Calculated properties

1. LiLaGaNbN$_{4}$ (#144): r²SCAN atomic volume 13.8 Å^3/atom
2. BeAl$_{10}$O$_{16}$ (#160), temperature: 300, grain: 20: HSE06 κ$_{L}$ along the highest-κ$_{L}$ direction (BTE, HSE06, 300 K) 12.92 W/m-K, HSE06-BTE average κ$_{lat}$ at 300 K with no isotope scattering 11.94 W/m-K, relative weight of the four-phonon channel in the scattering of phonons that carry heat, from HSE06-based Boltzmann transport at 300 K 9.1 %, cutoff MFP giving half of the total lattice thermal conductivity at 300 K by the BTE with the HSE06 hybrid functional 32.9 nm, κ$_{L}$ along a at 300 K (HSE06, BTE) 12.92 W/m-K, lattice thermal conductivity along the b axis at 300 K from the Boltzmann transport equation with HSE06 12.92 W/m-K